Crystal; Symmetry; System; Functional; Remark; Result
SrMgSb2; #62; -; r²SCAN+rVV10; -; EFG asymmetry (Mg) 0.56
Ca5Te4S; Immm; -; HSE06+SOC; -; undoped conductivity σ divided by scattering time τ at 900 K 2.3e-05 ×10¹⁸ per Ω m s
MgPt2In; #123; -; r²SCAN; -; "Vzz(Pt) 12.5 ×10²¹ V/m²; EFG asymmetry (Pt) 0.49"
SrAuAl; #198; -; r²SCAN; -; "Vzz(Au) 34.3 ×10²¹ V/m²; EFG asymmetry (Au) 0.00"
B-Ta2O5; #15; phosphorus atom occupying an oxygen lattice site, site 8f at 0.11 0.45 0.97, in the growth that favours it most; r²SCAN with HSE06 band edges; further charges may be stable; energy of formation for net charge +1 with the electron chemical potential at the VBM 0.55 eV
KMn(CO3)F; #188; -; r²SCAN+SOC; -; "magnetocrystalline anisotropy constant 0.026 MJ/m³; E_MAE 0.015 meV per magnetic atom"
Y3IrGa3Si2; #189; -; r²SCAN; -; "Vzz(Ir) 7.14 ×10²¹ V/m²; EFG asymmetry (Ir) 0.00; absolute value of eQV_zz/h at the iridium nucleus 141 MHz; highest-frequency Ir NQR line 70.4 MHz"
TaON; #12; tungsten atom occupying a tantalum lattice site, site 4i at 0.19 0 0.8, in the growth that favours it most; r²SCAN with HSE06 band edges; -; defect formation enthalpy with the Fermi energy at midgap 0.07 eV
La2EuH8; #71; -; r²SCAN+U; -; Curie–Weiss θ 6.5 K
Y5Ta2C7; #65; -; r²SCAN; -; "closest C–C contact distance 1.35 Å; Ta–C nearest-neighbor distance 2.14 Å; Y–C nearest-neighbor distance 2.45 Å"
Mg8RuGa2; #12; -; r²SCAN; -; "stiffness matrix element C55 17.9 GPa; stiffness matrix element C25 0.9 GPa"
Sc4Co2Ir; #166; -; r²SCAN+SOC; -; "magnetocrystalline anisotropy constant 1.43 MJ/m³; E_MAE 0.55 meV per magnetic atom"
Ag2AuSiSe4; #121; Mössbauer signal from 197Au nuclei; r²SCAN+rVV10; -; "quadrupolar splitting for Au 1.22 mm/s; Vzz(Au) 11.5 ×10²¹ V/m²; EFG asymmetry (Au) 0.00"
Fe8Cu; #139; -; r²SCAN+SOC; -; "magnetocrystalline anisotropy constant -0.29 MJ/m³; E_MAE -0.024 meV per magnetic atom"
Ba3YbRuIrO9; #186; Mössbauer signal from 193Ir nuclei; r²SCAN; -; "quadrupolar splitting for Ir 5.55 mm/s; Vzz(Ir) 35.8 ×10²¹ V/m²; EFG asymmetry (Ir) 0.17"
Hf2N2S; Immm; Nb on Hf's site; r²SCAN with HSE06 band edges; further charges may be stable; "ZPL position for hole capture by a center of charge 0 2.21 eV; lattice reorganization energy λ (h⁺ capture, initial q = 0) 0.58 eV; ⟨ħω⟩ (h⁺ capture, initial q = 0) 64 meV; PL peak position for radiative hole capture by the 0 charge state 1.63 eV; PL band width W(300 K) for hole capture by the 0 state 0.49 eV"
beta-Li3TaO4; #15; carbon atom occupying an oxygen lattice site, site 8f at 0.17 0.38 0.86; r²SCAN with HSE06 band edges; -; PL band width W(300 K) for hole capture by the -2 state 0.72 eV
MnNi2Rh; #123; -; r²SCAN+SOC; -; "magnetocrystalline anisotropy constant 1.24 MJ/m³; E_MAE 0.12 meV per magnetic atom; μ₀H_a 2.4 T; dimensionless magnetic hardness (κ) 0.97; upper bound on (BH)_max 327 kJ/m³"
Sc2HfIr3; Cmmm; -; r²SCAN; -; "absolute value of eQV_zz/h at the hafnium nucleus 539 MHz; highest-frequency Hf NQR line 112 MHz"
Be2TeSe; #122; -; r²SCAN; signs depend on the cell's orientation; "Pockels tensor component r63 -0.33 pm/V; Pockels tensor component r41 -0.31 pm/V"
Sr2MnN2; #12; -; r²SCAN; -; "antiferromagnetic transition temperature 73 K; bandwidth of the spin-wave dispersion 77 meV; spin-wave velocity vsw (maximum) 37 km/s; slowest magnon speed 22 km/s"
a-Al0.5N0.5; -; ruthenium atom occupying an aluminum site; HSE; "this method failed its lab check in oxides; a learned potential made the glass"; "standard deviation over sites of the +3/+2 transition level above the valence band edge 0.56 eV; standard deviation over sites of the +2/+1 transition level above the valence band edge 0.23 eV; standard deviation over sites of the +1/0 transition level above the valence band edge 0.28 eV; standard deviation over sites of the 0/-1 transition level above the valence band edge 0.44 eV; standard deviation over sites of the +3/+1 transition level above the valence band edge 0.25 eV"
Hf3AuC; #63; -; r²SCAN; -; "Vzz(Au) 32.5 ×10²¹ V/m²; EFG asymmetry (Au) 0.58; absolute value of eQV_zz/h at the gold nucleus 429 MHz; highest-frequency Au NQR line 227 MHz; EFG asymmetry (C) 0.59"
PtSe; P42/mmc; -; GW (G0W0 from HSE06); -; calculated Eg 0.98 eV